| formula | symmetry | system | theory | remark | result |
|---|---|---|---|---|---|
| Ca2Ga2O5 | #46 | - | evGW0@r2SCAN | - | calculated minimum vertical band gap 4.511 eV |
| SrTaNO2 | #46 | - | SevenNet-l3i5 (machine-learned potential) | without LO-TO splitting | ω_max(Γ) 907 cm-1 |
| AgCa2GaTe4 | #121 | - | RS-DDH | - | calculated energy gap 2.14 eV |
| CoPd5 | #65 | spins up-up-down | PBEsol | - | largest local magnetic moment (spin contribution) 2.108 Bohr magnetons; electronic DOS in a window of about ±0.4 eV centered on the Fermi energy 1.526 states/eV per atom; degree of spin polarisation around EF -14.74 % |